compound	system	functional	remark	log k (base 10, s⁻¹), 100 °C	log k (base 10, s⁻¹), 200 °C	log k (base 10, s⁻¹), 300 °C	log k (base 10, s⁻¹), 400 °C
alpha-cristobalite SiO$_{2}$ (101) surface, single silanol coverage 4.9 /nm²	reaction O-VO(OiPr)2* → O-VO(OH)(OiPr)* + MeCH=CH2 (alkene elimination; following O-H* + VO(OiPr)3 → O-VO(OiPr)2* + iPrOH; the grafted V is bonded to one O of the surface), 1.63 nm² slab cell	transition-state theory on rev-vdW-DF2//r²SCAN+rVV10	not checked against measurements	-8.2	-3.6	-0.5	1.6